Crystal; Symmetry; System; Functional; Remark; Result
bare GaAs(001)-c(4×4)α; -; reaction As4(g) → As4* (adsorption of a growth species), 1.28 nm² supercell; rev-vdW-DF2//r2SCAN+rVV10; not checked against measurements; adsorption energy E_ads (negative if bound) -0.95 eV
Re cluster with 5 atoms on Pt(111); -; lowest-lying isomer found, unreacted with the support; PBEsol; the same calculation in r2SCAN+rVV10 missed its lab check; "E_b/n relative to isolated adatoms (positive = attractive) 1.37 eV; energy to remove one atom from the cluster as an isolated adatom 1.95 eV; E_form per atom (vs. bulk metal) 1.63 eV; E_b/n relative to isolated gas-phase atoms (positive = bound) 7.16 eV; energy cost of dividing into two surface-bound clusters with 3 and 2 atoms 2.70 eV"
bare NiSi(010), in the setting Pnma, whose b is the shortest axis; -; "C atom (bonded to 3 H and N; one of 4 alike) of intact adsorbed Hf(NEtMe)4, coverage 0.44 per nm²"; r2SCAN ΔSCF on r2SCAN+rVV10 geometries; "its lab check passed, but had no case like this; the thin slab distorts; the surface is metastable, as it has a lower form; a charge-transfer final state, so the main line may lie higher"; binding energy of the C 1s photoemission line (zero at the Fermi level, calibrated using one measured line) 286.36 eV
freestanding (001)-oriented rutile TiO2 (P42/mnm) film 10 cation layers thick; -; 2×2 supercell, 8 HF adsorbed on each surface per 84 Å² cell; r2SCAN+rVV10; "not checked against measurements; sensitive to the arrangement of H"; "avg. bond length of OH bound to 2 cations (higher-E_vac face) 1.99 Å; mean Bader charge on OH coordinated to 2 cations on the higher-vacuum-level side -0.58 e; average bond length of 1-fold cation-coordinated H2O at the termination with the higher vacuum level 2.11 Å; average partial charge (Bader) on H2O attached to 1 cation on the face where the vacuum level is higher 0.08 e"
SiCl2OCH(CH3)2(ads) → SiClOCH(CH3)2(ads) + Cl(ads) on Ti5Si3(0001) with mixed Si/Ti termination; -; -; optB88-vdW//rev-vdW-DF2; "not checked against measurements; the program warned about an electronic state"; energy change of the surface reaction, each species adsorbed on its own -1.39 eV
gallium zinc oxide (amorphous, 2 Ga per 1 Zn); -; "Ga atom (bonded to 5 O; 3.79 Å from the defect) at an O vacancy (charge 0; the missing O was bonded to 2 Ga and 1 Zn; nearest metals Ga at 1.5 Å, Ga at 1.6 Å, Zn at 1.6 Å, Zn at 3.7 Å and Ga at 3.8 Å)"; LAK on r2SCAN geometries; "such values missed their lab check; a learned potential made the glass"; ⁷¹Ga quadrupolar coupling constant C_Q 14.0 MHz
the reaction cyclo[CH2CH2CH2CH2CH2CH2CH2CH]* → cyclo[CH2CH2CH2CH2CH2CH2CHCH]* + H* on Ir(100); -; -; RPBE//rev-vdW-DF2; -; activation energy from the adsorbed reactant 0.31 eV
bare monoclinic HfO2(001); -; Si atom (bonded to 2 N and 2 C) of intact adsorbed SiMe2(NMe2)2, coverage 0.95 per nm²; r2SCAN ΔSCF on r2SCAN+rVV10 geometries; "not checked against measurements; the surface is metastable, as it has a lower form; a bond of the surface opens"; "Si 2p3/2 core-level shift (CLS) referenced to Si with 2 N and 2 C bonded neighbours in an isolated SiMe2(NMe2)2 molecule 0.84 eV; initial-state part of the Si 2p3/2 shift (relative to Si bonded to 2 N and 2 C in gaseous SiMe2(NMe2)2) 1.79 eV; final-state (screening) part of the Si 2p3/2 shift (relative to Si bonded to 2 N and 2 C in gaseous SiMe2(NMe2)2) -0.95 eV"
trimolybdenum silicide (Mo3Si); Pm-3n, No. 223; vacancy-mediated migration of In, Mo sublattice, paired with V_Mo, rich limits at the elemental references or the onset of spontaneous vacancy formation, other compounds not considered; PBEsol on r2SCAN geometries; "the same calculation in r2SCAN missed its lab check; an upper bound; diffusion in real samples may be far faster"; "E_a for diffusion, equilibrium c_v, Mo-rich 4.15 eV; E_a for diffusion, equilibrium c_v, Si-rich 3.65 eV"
a-In–Ga–Zn–O with cation ratio In:Ga:Zn = 2:1:3; -; "O atom (bonded to 2 In and 1 Zn; to 3 In and 1 Zn without the defect; 3.27 Å from the defect) at interstitial H (charge -1; as a hydroxyl; nearest metals Zn at 2.4 Å, Zn at 2.5 Å, Ga at 2.5 Å, In at 2.8 Å and Ga at 3.0 Å)"; r2SCAN; "not checked against measurements; a learned potential made the glass; metals trap two of the electrons, and in HSE06 such forms are almost never as stable as charge +1; includes a lasting rearrangement of the glass; without the cell's charged background, about 0.2 eV higher per unit of positive charge; with the core hole its sign may differ"; "initial-state O 1s binding energy relative to the average for oxygen in the defect-free film -0.72 eV; initial-state O 1s core-level shift (CLS) from the same atom's binding energy in the pristine structure -0.98 eV"
otherwise Cl-covered Ge(001)-2×1; -; band of the bend of GeH bonded to three Ge (2 modes per cell) at the reacting site after the step SiH4(g) → SiH3* + H* (at the two atoms of one dimer (bare Ge and bare Ge)), 2.6 nm² cell; r2SCAN+rVV10; "not checked against measurements; the product may have lower forms"; per-cell infrared absorption intensity for light polarized normal to the surface 0.4 km/mol
MgZn7Se8; F-43m; Sc on Mg's site, an ordered alloy; DD-RSH-CAM; this method missed its lab check on levels; photoluminescence linewidth at room temperature for recombination of a valence-band hole with the defect in charge state 0 0.30 eV
the gas-phase dissociative electron attachment e⁻ + YH(tBu)2 → YH(tBu)⁻ (rearranged) + tBu; -; -; r2SCAN-D4//ωB97X-D3(BJ); not checked against measurements; thermochemical threshold E_th(0 K) 1.64 eV
tungstenite (tungsten(IV) sulfide); P6_3/mmc, No. 194; C_S, 2H phase, experimental lattice constants, charge state -2, C_3v symmetry; PBEsol; -; average C–W bond length over 3 bonds to the defect C 2.030 Å
t-ZrO2:Gd (P42/nmc) with 12.5% Gd on the cation sublattice and 3.12% charge-compensating V_O on the O sublattice; -; on a (001) polar-phase template at -2% epitaxial strain, in its own energetically favored orientation, one Zr28Gd4O62 quasirandom configuration; HSE06 on r2SCAN+rVV10 geometries; the same calculation in r2SCAN+rVV10 missed its lab check; excess energy over the monoclinic thin film -18.5 meV per formula unit
(101)-oriented alpha-cristobalite SiO2 with 4.9 Q3 Si-OH surface sites per nm²; -; band of the antisymmetric deformation of CH3 bonded to Si (6 modes per cell) at the reacting site before the step O-SiMe3* + [AlMe2(OiPr)]2 → O-Al2Me3(OiPr)2* + SiMe4 (earlier: SiMe3(NMe2) binds at O-H and loses NMe2 as HNMe2), 1.6 nm² surface cell; r2SCAN+rVV10; such values missed their lab check in r2SCAN+rVV10; "min. harmonic freq. in the band 1434 cm⁻¹; position of the band's highest-lying mode in the harmonic approximation 1465 cm⁻¹; harmonic frequency (E ⊥ surface) 1460 cm⁻¹; IR frequency in the harmonic approximation, with the E-field along the surface 1449 cm⁻¹"